Computed values

According to r2SCAN+U (on a learned potential's structures, which DFT didn't relax again where its forces were small, with any size correction from that potential's own relaxations), BiMnO3 (C2/c) has an Em (Cu_i, lowest-barrier path) of 0.925 eV. At the r2SCAN+rVV10 level, HfZrOs2 (331) (Fm-3m) shows a work function φ of 4.02 eV. At the r2SCAN+rVV10 level, the (001) surface of Ba2CdGe2O7 (P-421m) (remark: about 2.7 eV more on a face of like energy; a learned potential puts a cut that couldn't be used 0.10 J/m² lower) shows an electron affinity (semilocal DFT) of 0.32 eV and a depth of the valence band maximum below the vacuum level in semilocal DFT of 3.75 eV. At the DFT-r2SCAN level, the (1-10) surface of Ni7PtSi8 (P-1) (no spin) shows a surface energy per unit area of 1.83 J/m². At the DFT-r2SCAN level, Y2Rh2In (Immm) shows a net magnetic moment μ of 0.00 μ_B/atom. At the DFT-r2SCAN level, CeRhIn5 (P4/mmm) shows a density ρ of 8.21 g/cc, a formation energy ΔEcp relative to the most competing phases of -28 meV/atom, a cohesive energy Ec of 3.63 eV atom⁻¹ and a DOS(EF) of 0.49 per eV per atom. At the DFT-r2SCAN level, Ag6TlTe2 (001) (P4/mmm) shows a surface energy per unit area of 0.15 J/m². At the DFT-HSE06 level, Ca2MgTeO6 (C2/m) shows a calculated Eg (direct) of 5.16 eV.